Simulation summary

Calculations on Ta5Nb2MoC8 in Pm with DFT-r2SCAN yield a mass density of 11.71 g cm⁻³, a mean nearest-neighbour distance of 2.236 Å, an a-axis length of 6.061 Å, a cell parameter along the b axis of 5.716 Å, a lattice parameter c of 6.061 Å and a lattice parameter β (conventional cell) of 120.0 degrees. Calculations on Cd substituting for In (site 1 of 2) in Ag2In in P-62m (1 in 9) with GAM (remark: doubtful: it includes the strain energy of another functional's geometry) yield an energy of substitution of -0.21 eV. Calculations on Ra_Rb in tetragonal RbCuO (rubidium copper oxide) in I4/mmm, #139 (1 in 12) with DFT-PBEsol (remark: doubtful) yield a total spin moment ms of the cell of 0.333 Bohr magnetons and a maximum local spin moment of 0.007 Bohr magnetons. With DFT-r2SCAN, we obtain for neutral Al_Sc (8-fold site) in tetragonal intermetallic Sc3Cu2Al in P4/mmm, #123 (24-atom cell, from the pure elements) a defect formation enthalpy ΔHf of 0.16 eV. Calculations on La2PdZnAs2O2 in P-4m2 with r²SCAN+rVV10+SOC yield a density of states within about 0.4 eV of the Fermi energy of 0.376 states/eV per atom. With DFT-r2SCAN, we obtain for Fe_Pt in cubic intermetallic PtAg3 in Pm-3m, #221 (1 in 8) an a-axis length of 4.049 Å, an average bond length at the dopant site (12 nearest neighbors) of 2.854 Å and an atomic volume change ΔΩ/Ω0 of -0.172 %. With PET-OMat-S (machine-learned potential), we obtain for Rh2ZnSn4 in R-3m a GH of 20.47 GPa, a Young's modulus (Voigt–Reuss–Hill average) of 56.76 GPa, a single-crystal elastic constant C11 of 104.2 GPa, a single-crystal elastic constant C12 of 75.38 GPa, a single-crystal elastic constant C13 of 61.09 GPa and a single-crystal elastic constant C33 of 147.7 GPa. Calculations on trigonal Ta2Nb3VC3 (tantalum niobium vanadium carbide) in P3m1, #156 with r²SCAN-L yield a density of states within about 0.4 eV of the Fermi energy of 0.420 states/eV per atom.